* amorphous InGaZnO4, O atom (bonded to 1 In, 1 Ga and 1 Zn; 2.42 Å from the defect) at interstitial H (charge -1; as a hydroxyl; nearest metals Zn at 2.6 Å, Zn at 2.7 Å, In at 2.7 Å, In at 2.9 Å and Zn at 3.4 Å): r2SCAN (remark: not checked against measurements; a learned potential made the glass; it may ionize in a larger cell; metals trap two of the electrons, and in HSE06 such forms are almost never as stable as charge +1; without the cell's charged background, about 0.2 eV higher per unit of positive charge; with the core hole its sign may differ) initial-state O 1s binding-energy shift (relative to its element's mean in the defect-free film) -0.33 eV, initial-state O 1s binding-energy shift (relative to the same atom without the defect) -0.03 eV